At the optPBE-vdW level, the neutral Ga_{Ti} defect (site 2 of 3) in orthorhombic Ti5VGa6 (Immm) (supercell of 36 atoms) shows a near-Fermi-level density of states (DOS, window half-width ≈ 0.4 eV) of 0.666 states/eV per atom.

At the r2SCAN+D3(BJ) level, TaMoS4 (Pmma) shows a near-Fermi-level density of states (DOS, window half-width ≈ 0.4 eV) of 0.432 states/eV per atom, a shear modulus (VRH average) of 35.12 GPa, a Young's modulus E in the Hill approximation of 87.47 GPa and a Poisson's ratio (Voigt–Reuss–Hill average) of 0.245.

At the LDA level, the Sb_{Sn} defect in orthorhombic SnGe4 (Imma) (substitution level 1/6) shows a near-Fermi-level density of states (DOS, window half-width ≈ 0.4 eV) of 0.189 states/eV per atom.

According to r2SCAN+rVV10, Ti3Co (Cmcm) has a near-Fermi-level density of states (DOS, window half-width ≈ 0.4 eV) of 1.193 states/eV per atom.

According to r2SCAN, the Ge_{Al} defect (5-fold site) in monoclinic Y3Ag3Al8 (C2/m) (substitution level 1/16) has a near-Fermi-level density of states (DOS, window half-width ≈ 0.4 eV) of 0.361 states/eV per atom.

At the r2SCAN+rVV10 level, monoclinic Zr2Pt2Te2SSe5 (Pm) shows a near-Fermi-level density of states (DOS, window half-width ≈ 0.4 eV) of 0.146 states/eV per atom and a mixing energy relative to Zr2Pt2S3Se5 and Zr2Pt2Te3Se5 in the Pm structure of 30.39 meV per atom.

According to HSE06, orthorhombic Ag2SnGeTe4 (Fmm2) has a near-Fermi-level density of states (DOS, window half-width ≈ 0.4 eV) of 0.059 states/eV per atom.

According to LDA, the Co_{Cu} defect in tetragonal WPd3Cu2 (P4/mmm) (substitution level 1/8) has a near-Fermi-level density of states (DOS, window half-width ≈ 0.4 eV) of 0.741 states/eV per atom, a spin polarisation near the Fermi level of -19.74 %, a net μ_spin per cell of 2.59 Bohr magnetons and a maximum atom-resolved spin moment of 1.909 Bohr magnetons.

At the HSE12s level, PuP (Fm-3m) shows a near-Fermi-level density of states (DOS, window half-width ≈ 0.4 eV) of 1.220 states/eV per atom, a spin polarisation near the Fermi level of 97.04 % and a maximum atom-resolved spin moment of 4.693 Bohr magnetons. In the lab, it shows an ordered moment of 0.77 μB (NaCl type, for Pu, neutron diffraction).

At the HSE06 level, the neutral V_{Al} defect in tetragonal SrMgIn2Al (I-4m2) (supercell of 25 atoms) shows a near-Fermi-level density of states (DOS, window half-width ≈ 0.4 eV) of 0.336 states/eV per atom.

At the HSEsol level, tetragonal Ni10PbSiAs2 (I4/mmm) shows a near-Fermi-level density of states (DOS, window half-width ≈ 0.4 eV) of 0.382 states/eV per atom.

At the vdW-DF2 level, the neutral Zn_{Mg} defect (site 1 of 2) in monoclinic Mg4LaZn8 (C2/m) (supercell of 26 atoms) shows a near-Fermi-level density of states (DOS, window half-width ≈ 0.4 eV) of 0.334 states/eV per atom.

At the r2SCAN level, the Ag_{Cu} defect in orthorhombic Pd5CuIn2 (Pbam) (substitution level 1/4) shows a near-Fermi-level density of states (DOS, window half-width ≈ 0.4 eV) of 0.356 states/eV per atom.

According to SOGGA, monoclinic Ba2FeSe (P2_1/m) has a near-Fermi-level density of states (DOS, window half-width ≈ 0.4 eV) of 0.934 states/eV per atom, a spin polarisation near the Fermi level of -57.46 % and a maximum atom-resolved spin moment of 2.644 Bohr magnetons.

According to optPBE-vdW, the Mg_{In} defect in tetragonal HfPd2In (P4/mmm) (biaxially strained by +1.6% in the ordered crystal's own (001) plane, 1 out of 8) has a near-Fermi-level density of states (DOS, window half-width ≈ 0.4 eV) of 0.557 states/eV per atom.

At the HSEsol level, triclinic SnGe (P-1) shows a near-Fermi-level density of states (DOS, window half-width ≈ 0.4 eV) of 0.030 states/eV per atom.

According to SOGGA, S substituting for O in La5Sn3O (Fmmm) (1 in 4) has a near-Fermi-level density of states (DOS, window half-width ≈ 0.4 eV) of 0.860 states/eV per atom.

At the PBEsol level, orthorhombic Ta4Co7IrAl4 (Amm2) (dopant pair: middle) shows a near-Fermi-level density of states (DOS, window half-width ≈ 0.4 eV) of 0.626 states/eV per atom, a spin polarisation near the Fermi level of -13.78 %, a net μ_spin per cell of 14.13 Bohr magnetons, a maximum atom-resolved spin moment of 1.096 Bohr magnetons and a pair interaction energy (negative = attractive) of -0.021 eV.

According to r2SCAN+rVV10, the Fe_{Ni} defect in tetragonal La2YNi (P4mm) (substitution level 1/8) has a near-Fermi-level density of states (DOS, window half-width ≈ 0.4 eV) of 1.156 states/eV per atom.

At the N12 level, the neutral Ti_{Ru} defect in rhombohedral Ti2VRuO6 (R3) (supercell of 40 atoms) shows a near-Fermi-level density of states (DOS, window half-width ≈ 0.4 eV) of 0.650 states/eV per atom, a spin polarisation near the Fermi level of 32.91 %, a net μ_spin per cell of 10.42 Bohr magnetons and a maximum atom-resolved spin moment of 1.950 Bohr magnetons.

According to r2SCAN, tetragonal IrRhCo2 (I-4m2) has a near-Fermi-level density of states (DOS, window half-width ≈ 0.4 eV) of 1.113 states/eV per atom, a spin polarisation near the Fermi level of -14.72 % and a maximum atom-resolved spin moment of 1.980 Bohr magnetons.

According to LDA, the neutral V_{Y} defect in cubic YSc7 (Fm-3m) (supercell of 32 atoms) has a near-Fermi-level density of states (DOS, window half-width ≈ 0.4 eV) of 1.966 states/eV per atom.

According to LDA, NaCl-type InTe has a near-Fermi-level density of states (DOS, window half-width ≈ 0.4 eV) of 0.426 states/eV per atom.

According to HSE06, the neutral V_{Al} defect (site 1 of 6) in monoclinic Ta2NbNi3Al6 (Cm) (supercell of 36 atoms) has a near-Fermi-level density of states (DOS, window half-width ≈ 0.4 eV) of 0.470 states/eV per atom.